{"formula": "TaNbVMo", "sg": "F-43m", "xc": "r2SCAN+SOC", "orbital moment μ_L of Ta with magnetisation parallel to [1 −1 1] [Bohr magnetons]": -0.019, "orbital moment μ_L of V with magnetisation parallel to [1 −1 1] [Bohr magnetons]": -0.089, "orbital moment μ_L of Ta with magnetisation parallel to [110] [Bohr magnetons]": -0.011, "orbital moment μ_L of V with magnetisation parallel to [110] [Bohr magnetons]": -0.094}
{"formula": "YbHgSn", "sg": "P6_3mc", "xc": "DFT (r2SCAN)", "V_zz(Hg) [×10²¹ V/m²]": 7.91, "Hg-site field-gradient asymmetry parameter": 0.00, "Hg NQCC (absolute value) [MHz]": 74.0, "highest ν_NQR(Hg) [MHz]": 37.0}
{"formula": "CrRu6Ga5", "sg": "Immm", "xc": "r2SCAN+SOC", "orbital moment of Cr for c-axis magnetisation [Bohr magnetons]": -0.009, "μ_orb of Cr (spins ∥ a) [Bohr magnetons]": -0.004}
{"formula": "Co2CrIn Heusler alloy", "xc": "r2SCAN+SOC", "orbital moment μ_L of Co with magnetisation parallel to [1 1 −1] [Bohr magnetons]": 0.046, "orbital moment μ_L of Cr with magnetisation parallel to [1 1 −1] [Bohr magnetons]": -0.007, "orbital moment μ_L of Cr with magnetisation parallel to [1 −1 0] [Bohr magnetons]": -0.016}
{"formula": "BaZnGaF7", "sg": "P2_1/c", "case": "interstitial H (H(i)), in the growth that favours it most", "xc": "r2SCAN with HSE06 band edges", "midgap formation energy [eV]": 0.46}
{"formula": "Zr4PtGa", "sg": "P4/mcc", "xc": "DFT (r2SCAN)", "Zr 4d partial density of states at the Fermi level per eV per Zr atom": 0.96, "Pt 5d partial density of states at the Fermi level per eV per Pt atom": 0.17, "Ga 4s partial density of states at the Fermi level per eV per Ga atom": 0.022, "Ga 4p partial density of states at the Fermi level per eV per Ga atom": 0.35}
{"formula": "Hf2FeRu", "sg": "P4/mmm", "xc": "r2SCAN+SOC", "magnetocrystalline anisotropy K [MJ/m³]": -0.12, "magnetocrystalline anisotropy energy [meV per magnetic atom]": -0.048}
{"formula": "LaIrGa6", "sg": "P4/mmm", "xc": "DFT (r2SCAN)", "V_zz(Ir) [×10²¹ V/m²]": 6.03, "Ir-site field-gradient asymmetry parameter": 0.00}
{"formula": "delafossite AgInO2", "sg": "R-3m", "case": "Mg on In's site, in equilibrium with the phases into which the crystal would decompose", "xc": "r2SCAN with HSE06 band edges", "midgap formation energy [eV]": 0.83}
{"formula": "Mg6SnO8", "sg": "Fm-3m", "case": "Al dopant on a Sn site (Al(Sn)), in the growth that favours it most", "xc": "r2SCAN with HSE06 band edges", "remark": "further charges may be stable; The perfect crystal gains by a distortion that a defect or a carrier set off in another calculation, so it is probably unstable at 0 K, and these numbers are for the undistorted form", "formation energy in the 0 charge state with the Fermi level at the valence band maximum [eV]": 0.75}
{"formula": "Co2NiPd8", "sg": "C2/m", "xc": "DFT (r2SCAN)", "mean net atomic charge of Co from Bader analysis [e]": 0.54, "mean net atomic charge of Ni from Bader analysis [e]": 0.39, "mean net atomic charge of Pd from Bader analysis [e]": -0.18}
{"formula": "Cs2AgCl5", "sg": "I4mm", "xc": "r2SCAN+rVV10 shifted to the HSE06 gap", "linear absorption coefficient (direct transitions, 589 nm) [per μm]": 20}
{"formula": "K2PdBrF3", "sg": "Amm2", "xc": "r2SCAN shifted to the HSE06 gap", "photon energy at which the direct absorption coefficient reaches 10 μm⁻¹ [eV]": 3.97}
{"formula": "LaCrIrO6", "sg": "P-31c", "xc": "r2SCAN+SOC", "orbital moment of Ir for c-axis magnetisation [Bohr magnetons]": 0.012, "orbital moment of O for c-axis magnetisation [Bohr magnetons]": 0.015, "orbital moment μ_L of Ir with magnetisation parallel to [1 −1 0] [Bohr magnetons]": 0.040, "orbital moment μ_L of O with magnetisation parallel to [1 −1 0] [Bohr magnetons]": 0.012}
{"formula": "LaCePd6", "sg": "P4/mmm", "xc": "DFT (r2SCAN)", "intraband plasma frequency [eV]": 2.84, "rms Fermi velocity ⟨v_F²⟩^(1/2) [×10⁵ m/s]": 3.18, "ρλ [×10⁻¹⁶ Ω m²]": 27.7, "ω_p,min [eV]": 2.54}
{"formula": "defect chalcopyrite cobalt thiogallate", "xc": "DFT (r2SCAN)", "rms displacement of Co along c at 298 K [Å]": 0.098, "rms displacement of Co perpendicular to c at 298 K [Å]": 0.092, "rms displacement of Ga along c at 298 K [Å]": 0.091, "rms displacement of Ga perpendicular to c at 298 K [Å]": 0.095, "rms displacement of S along c at 298 K [Å]": 0.095, "rms displacement of S perpendicular to c at 298 K [Å]": 0.094}
{"formula": "ThMn2Si2", "sg": "I4/mmm", "xc": "r2SCAN+SOC", "orbital moment of Mn for c-axis magnetisation [Bohr magnetons]": 0.003, "μ_orb of Mn (spins ∥ a) [Bohr magnetons]": 0.011}
{"formula": "BeS (beryllium sulphide)", "sg": "P6_3mc", "case": "positive charge carriers (holes)", "xc": "r2SCAN+SOC", "thermopower at 300 K for a doping level of 1e+18 cm⁻³ [μV/K]": 533, "thermopower at 300 K for a doping level of 1e+19 cm⁻³ [μV/K]": 338, "thermopower at 300 K for a doping level of 1e+20 cm⁻³ [μV/K]": 171, "thermopower at 300 K for a doping level of 1e+21 cm⁻³ [μV/K]": 72}
{"formula": "NaHg2OsO4", "sg": "I-4m2", "case": "189Os Mössbauer spectrum", "xc": "r2SCAN+rVV10", "osmium nuclear quadrupole coupling e²Qq [mm/s]": 14.98, "V_zz(Os) [×10²¹ V/m²]": 21.0, "Os-site field-gradient asymmetry parameter": 0.00}
{"formula": "TiMoCo6", "sg": "Pmm2", "xc": "r2SCAN+SOC", "magnetocrystalline anisotropy K [MJ/m³]": 0.71, "magnetocrystalline anisotropy energy [meV per magnetic atom]": 0.070}
{"formula": "I4/mcm SrS2(001) on P63/mmc MnTe(10-10)", "xc": "r2SCAN+rVV10", "interfacial dipole [eV]": -0.56}
{"formula": "amorphous Fe66Si18B16", "xc": "DFT (r2SCAN)", "remark": "a learned potential made the glass", "Young modulus [GPa]": 160.653}
{"formula": "SnIrS", "sg": "P2_1/c", "xc": "DFT (r2SCAN)", "V_zz(Ir) [×10²¹ V/m²]": 17.7, "Ir-site field-gradient asymmetry parameter": 0.35, "Ir NQCC (absolute value) [MHz]": 350, "highest ν_NQR(Ir) [MHz]": 179}
{"formula": "K2NiF4-structured Sr2TiO4(001)–Pb(111) interface", "xc": "r2SCAN+rVV10", "equilibrium interface separation d_eq [Å]": 2.96}